| formula | symmetry | case | observed | theory | remark | result |
|---|---|---|---|---|---|---|
| PtSe2 | - | neutral Se vacancy in a sheet, 36-atom cell, Se-rich | - | PBE | - | formation energy E_f 1.84 eV |
| (112̄0) BaCu₂Ga surface | R3̄m | 8.7 Å thick film | - | PBEsol | doubtful: it includes the strain energy of another functional's geometry | surface formation energy 0.91 J/m2 |
| (100) Cu3Ti-type Cu₃Sn surface | - | 8.5 Å thick film | - | PBEsol | - | DOS within ~0.2 eV of EF 0.312 states/eV per atom |
| α-stannous oxide | P4/nmm | two-dimensional crystal, 1L nanosheet | - | PBE+D3(BJ) | - | heat of formation -1.22 eV atom⁻¹ |
| Ba2SnO4 | - | (001) film, about 13 Å thick | - | PBEsol | - | valence band maximum below the vacuum level 3.58 eV |
| O'3-NaNiO2 | C2/m | N substituting for O, 25% N | - | PBEsol | - | a-axis length 5.051 Å; unit-cell parameter b 2.902 Å; c lattice constant 5.505 Å; mean distance between the dopant and its 2 nearest neighbours 1.910 Å; ΔV/V (per-atom volumes) -1.773 % |
| zinc silicon nitride | R3m | B atom occupying a Si lattice site, 1 in every 7 substituted | - | PET-MAD-S 1.6 (machine-learned potential) | - | substitution energy 1.75 eV |
| ScZr | P3m1 | neutral Zr vacancy (site 5 of 5), Sc-rich limit, 40-atom supercell | - | LDA | doubtful: it includes the strain energy of another functional's geometry | formation energy E_f 2.51 eV |
| boron nitride | Fmm2 | two-dimensional crystal, 4L | BN (hexagonal, P63/mmc): band gap 5.9 eV (monolayer, 298 K, approximate value) | HSE03 | - | calculated band gap 4.75 eV |
| tin(IV) sulfide | Fd3̄m | - | SnS2 (berndtite, P-3m1): density 4.5 g/cm³ (synthetic) | PBE | - | a-axis length 10.53 Å; crystallographic density Dx 4.160 g/cm³; mean nearest-neighbour distance 2.599 Å; shortest interatomic distance d_min 2.599 Å |
| Hf₅ZrN₆ | P6̄m2 | - | - | rSCAN | doubtful: it includes the strain energy of another functional's geometry | heat of formation -1.90 eV atom⁻¹ |
| Cd₅HgS₆ | Pm | In atom occupying a Cd lattice site (site 1 of 5), 1 in every 10 substituted | - | r²SCAN | - | a-axis length 7.256 Å; unit-cell parameter b 4.187 Å; c lattice constant 10.25 Å; mean distance between the dopant and its 4 nearest neighbours 2.520 Å; ΔV/V (per-atom volumes) 1.430 % |
| Hf₂Se₃Te | P3̄m1 | N atom occupying a Se lattice site (site 1 of 3), N doping level: 16.7% | - | PBE+D3(BJ) | - | a-axis length 3.618 Å; c lattice constant 24.12 Å; mean distance between the dopant and its 3 nearest neighbours 2.156 Å; ΔV/V (per-atom volumes) -9.744 % |
| YNbO4 | P2/c | Lu substituting for Y, 1 in 4 | - | r²SCAN | doubtful: it includes the strain energy of another functional's geometry | substitution energy -0.09 eV |
| La₄SO₃Te₂ | C222 | - | - | PBEsol | - | total (electronic + ionic) dielectric constant 40.4 |
| Cd5SSe4 | Imm2 | - | - | PBE+D3(BJ) | - | electron band mass 0.08 m_0 |